First-principles data

[MACE-MPA-0 (machine-learned potential)] Co₂Pt₇ (space group P3̄1m, no. 162): E_f = -0.05 eV per atom
[PBE+U] K₂Sb₂Fe₂O₇ (space group P3̄m1, no. 164): E_f = -1.84 eV per atom
[PBEsol] InAl₂B₂As₅ (space group P1, no. 1), P1 configuration, 50% heteroatomic pairs: E_f = -0.04 eV per atom
[RPA@PBEsol] Sc₂Ag (space group I4/mmm, no. 139) (remark: doubtful: it includes the strain energy of another functional's geometry): E_f = -0.16 eV per atom
[HSE06] Hf₂TaSe₃Te₃ (space group P3m1, no. 156) (remark: doubtful: it includes the strain energy of another functional's geometry): E_f = -1.02 eV per atom
[PBEsol] ZrRuFeGe (space group F4̄3m, no. 216): E_f = -0.49 eV per atom
[LDA] Bi₂In₂Sb₂Te₉ (space group C2/m, no. 12) (remark: doubtful: it includes the strain energy of another functional's geometry): E_f = -0.19 eV per atom
[PBEsol] BaBiSe₂F (space group P4/nmm, no. 129): E_f = -1.76 eV per atom
[HSE06] TaCo₃Si₅ (space group I4̄m2, no. 119): E_f = -0.31 eV per atom
[AM05] Pt8Ge (space group I4/mmm) (remark: doubtful: it includes the strain energy of another functional's geometry): E_f = -0.11 eV per atom
[AM05] strontium nickelate (space group P6₃mc, no. 186): E_f = -1.86 eV per atom
[r2SCAN] Pt₂AgCu₄ (space group R3m, no. 160): E_f = -0.06 eV per atom
[SCAN] CsRbAgBi (space group Amm2, no. 38): E_f = -0.39 eV per atom
[SevenNet-0 (machine-learned potential)] AgAu3O4 (space group P-1), P-1 order with 46% unlike pairs: E_f = -0.09 eV per atom
[r2SCAN] Ti₂Co₃Al₂ (space group R3m, no. 160): E_f = -0.07 eV per atom
[rev-vdW-DF2] MoTiS₂Se₂ (space group P6̄m2, no. 187): E_f = -1.01 eV per atom
[HSE06] HgZn₄S₅ (space group I4̄, no. 82): E_f = -0.79 eV per atom
[r2SCAN] InAlSe₂ (space group P4/mmm, no. 123): E_f = -0.44 eV per atom
[PET-OMAD-S (machine-learned potential)] Cd₄MgS₄Te (space group Imm2, no. 44): E_f = -0.72 eV per atom
[r2SCAN] TaMnRh₆ (space group P4/mmm, no. 123) (remark: doubtful): E_f = -0.43 eV per atom
[LDA] Re2MoTe6 (space group P-6m2): E_f = 0.04 eV per atom
[OFR2] LaPtSn₂Si (space group I4mm, no. 107): E_f = -0.72 eV per atom
[HSE06] Cu₃NbTe₄ (space group I4̄2m, no. 121): E_f = -0.21 eV per atom
[r2SCAN] Hf₃Si₃N₈ (space group R3, no. 146): E_f = -1.29 eV per atom
[r2SCAN+SOC] SrLa3Mg4 (space group I4/mmm) (remark: doubtful: it includes the strain energy of another functional's geometry): E_f = -0.09 eV per atom
[MACE-MPA-0 (machine-learned potential)] SbScSeTe₂ (space group R3m, no. 160) (remark: doubtful: it includes the strain energy of another functional's geometry): E_f = -0.77 eV per atom
[SevenNet-l3i5 (machine-learned potential)] Ir₃Ge₄ (space group R3̄m, no. 166): E_f = -0.26 eV per atom
[r2SCAN] Ga₃Al₂N₂P₃ (space group Cm, no. 8): E_f = -0.60 eV per atom
[PET-OMat-S (machine-learned potential)] FeCoMn (space group Pnma, no. 62): E_f = 0.01 eV per atom
[r2SCAN] CsZnBi (space group P4/nmm, no. 129): E_f = -0.34 eV per atom
[vdW-DF] FeIr₂Al₄ (space group I4/mmm, no. 139) (remark: doubtful: it includes the strain energy of another functional's geometry): E_f = -0.60 eV per atom
[N12] InGaTa₂O₈ (space group Cm, no. 8) (remark: doubtful: it includes the strain energy of another functional's geometry): E_f = -2.37 eV per atom